DFT results

Within PBEsol ΔSCF on r2SCAN+rVV10 geometries, a surface Ta atom (bonded to 5 N, and to O of the adsorbate; 0.7 Å below the adsorbate-free surface's top heavy atom; one of 2 alike) beside intact adsorbed Mo(CO)6 on distorted cubic TaN(100) without adsorbates (surface coverage 0.65 nm⁻²) (remark: its lab check passed, but had no case like this; the thin slab distorts; the surface is metastable, as it has a lower form; the slab is probably too thin, so it may be 0.4 eV off) is found to have a Ta 4f7/2 binding energy shift relative to the substrate peak of 0.02 eV.